Simulation summary

trigonal AgNiIrF₆ (P3̄1c)
functional: r²SCAN+U
mean electron mass: 0.58 electron masses

C12H14N2 (P21)
functional: r²SCAN+rVV10
mean electron mass: 2.90 electron masses

trigonal MgZnS₂ (P3m1)
functional: DFT-r2SCAN
mean electron mass: 0.23 electron masses

KMgInAs2 (C2/m)
functional: r²SCAN+rVV10
mean electron mass: 0.16 electron masses